First-principles data

MnPt4 [I4/mmm] by PBE -> density of electronic states g(E) within roughly 0.2 eV on either side of the Fermi level 1.192 states/eV per atom, electron spin polarization in an energy window around EF 31.53 %, max. atomic spin moment ms 3.620 μ_B
Fe [Fm-3m], -0.8% biaxial strain in the (001) plane by PBEsol (remark: doubtful) -> density of electronic states g(E) within roughly 0.2 eV on either side of the Fermi level 1.604 states/eV per atom, ⟨vF⟩ 3.765 10⁵ m/s, E_strained − E_unstrained 1.984 meV per atom, mean in-plane normal stress in the tension-positive convention -3.981 GPa
TaGeSi [Fdd2], +1.5% uniaxial strain along [100] by AM05 -> density of electronic states g(E) within roughly 0.2 eV on either side of the Fermi level 0.303 states/eV per atom
ZrTiSiGe [Pmm2] by PBE -> density of electronic states g(E) within roughly 0.2 eV on either side of the Fermi level 0.435 states/eV per atom
IrPtCoAl3 [P4mm], -1.6% uniaxial strain along [100] by LDA -> density of electronic states g(E) within roughly 0.2 eV on either side of the Fermi level 0.338 states/eV per atom
NbCrSi [P-62m] by TPSS -> density of electronic states g(E) within roughly 0.2 eV on either side of the Fermi level 0.529 states/eV per atom
MoSnS2Se2, isolated sheet by PBEsol -> density of electronic states g(E) within roughly 0.2 eV on either side of the Fermi level 0.606 states/eV per atom
BaCaGe2O6 [P4/mmm], on the lattice of BaCaSn2O6 by PBE (remark: doubtful) -> density of electronic states g(E) within roughly 0.2 eV on either side of the Fermi level 0.146 states/eV per atom
NiCu3 [C2/m], +0.75% biaxial strain in the (001) plane by PBE -> density of electronic states g(E) within roughly 0.2 eV on either side of the Fermi level 0.519 states/eV per atom
Fe2SbPSe6, sheet, +6% biaxial strain in its plane by revPBE -> density of electronic states g(E) within roughly 0.2 eV on either side of the Fermi level 0.593 states/eV per atom, electron spin polarization in an energy window around EF -86.11 %, max. atomic spin moment ms 0.941 μ_B
PtPdGeSi [Pm] by r2SCAN -> density of electronic states g(E) within roughly 0.2 eV on either side of the Fermi level 0.245 states/eV per atom
NbWAl6 [P4/mmm] by PBEsol -> density of electronic states g(E) within roughly 0.2 eV on either side of the Fermi level 0.450 states/eV per atom, G_Hill 91.44 GPa, modulus of elasticity (Hill average) 226.1 GPa, elastic stiffness coefficient c11 217.7 GPa, elastic stiffness coefficient c12 140.9 GPa, elastic stiffness coefficient c13 70.60 GPa
SnPtSe4 [P-3m1], -0.75% biaxial strain in the (0001) plane by vdW-DF-cx -> density of electronic states g(E) within roughly 0.2 eV on either side of the Fermi level 0.124 states/eV per atom, E_strained − E_unstrained 0.844 meV per atom, mean in-plane normal stress in the tension-positive convention -0.939 GPa
VMoSe2Te2 [P3m1], on the lattice of TaMoSe2Te2 by PBE+D3(BJ) (remark: doubtful) -> density of electronic states g(E) within roughly 0.2 eV on either side of the Fermi level 0.197 states/eV per atom, electron spin polarization in an energy window around EF -55.81 %
SnPbGe2 [P-4m2], +1.5% uniaxial strain along [100] by LDA -> density of electronic states g(E) within roughly 0.2 eV on either side of the Fermi level 0.069 states/eV per atom, E_strained − E_unstrained 1.464 meV per atom, uniaxial stress σ (positive in tension) 1.123 GPa
Ni2In3 [P-3m1], -1% biaxial strain in the (0001) plane by PBE -> density of electronic states g(E) within roughly 0.2 eV on either side of the Fermi level 0.344 states/eV per atom, mean in-plane normal stress in the tension-positive convention -1.966 GPa